At the PET-OMat-S+D3(BJ) (machine-learned potential) level, an ultrathin sheet of ordered Zn0.75Cd0.25Cl2 (R-3m, No. 166) (layer number N = 1) shows a cleavage energy of 0.20 J/m2. According to LDA, the (010) surface plane of NiCu5 (C2/m, No. 12) (3.8 Å slab) (remark: doubtful) has a DOS within ~0.2 eV of EF of 0.557 states/eV per atom. According to PET-OMAD-S (machine-learned potential), a neutral vacant Zn site (site 1 of 3) in ZnTe (P63mc, No. 186) (36-atom simulation cell, Te-rich chemical potentials) has a defect formation energy of 1.30 eV. According to PBE, the (010) surface of InGa4As3Sb2 (Imm2) (8.5 Å film) has a CBM depth below vacuum of 4.15 eV. According to PBE, a sheet of Ti2SnS3Se3 (remark: doubtful: the cell and its end members may not have kept one structure) has a mixing energy relative to isostructural TiSSe and SnSSe sheets of 59.82 meV per atom. At the PBE level, the (001) surface plane of beta-SnF2 (8.2 Å slab) shows a valence band maximum below the vacuum level of 5.59 eV. According to PBE, LiAlPI (R3m) has a formation energy of -0.21 eV/atom. At the PBE+D3(BJ) level, a P atom occupying a S lattice site in In2Ga2SSe3 (P3m1, No. 156) (1/4 substitution) (remark: doubtful) shows a M_tot per cell of 0.223 μB and a largest atomic spin magnetic moment of 0.039 μB. At the HSE06 level, the (110) surface of MgPb4SnS6 (P2/m) (7.2 Å film) shows a computed smallest direct gap of 2.137 eV. At the PBEsol level, the (001) surface of GeSiO4 (P-421m) (5.6 Å film) shows a valence band maximum below the vacuum level of 8.06 eV. According to PBEsol, alpha-cristobalite SiO2 (P41212) has an a of 5.026 Å, a c-axis lattice parameter of 7.004 Å, a calculated density of 2.255 g cm⁻³, an average nearest-neighbor distance of 1.620 Å and a minimum nearest-neighbour distance of 1.620 Å. Experiment gives it a = 4.969, c = 6.925 Å (α-cristobalite) and a density of 2.26 g/cm³ (cristobalite, X-ray density, phase in fly ash sintered at 1200 C, X-ray diffraction). According to PBE+D3(BJ), the (010) surface plane of ordered Sb2Se1.5Te1.5 (C2/m, No. 12) (8.3 Å slab) has a computed smallest direct gap of 1.160 eV.